r²SCAN+rVV10 run on adsorbed InCl3 on fluorinated bixbyite-phase In2O3(111) with an F density of 10.1 nm⁻², adsorbed without dissociation, 0.56/nm² (remark: one of several forms of this termination; a bond of the surface opens) finished: min. d(Cl–In), adsorbate Cl to surface In = 2.55 Å, min. d(In–F), adsorbate In to surface F = 2.06 Å, largest-magnitude change in In-Cl bond length on adsorption (signed) = 0.159 Å
r²SCAN+rVV10 run on atomic Cl/InP(110), clean surface, at an adsorbate coverage of 0.68 per square nanometre finished: min. d(Cl–In), adsorbate Cl to surface In = 2.38 Å